Calculated properties

Ir3Ni7 (space group No. 12), neutral nickel monovacancy (V_Ni) (site 2 of 4), 30-atom cell, Ir-rich growth conditions; HSE06 (remark: doubtful: it includes the strain energy of another functional's geometry); E_form 1.99 eV
V8Ni (space group I4/mmm), neutral O interstitial, 27-atom cell, V-rich; HSE06 (remark: doubtful: it includes the strain energy of another functional's geometry); E_form -3.97 eV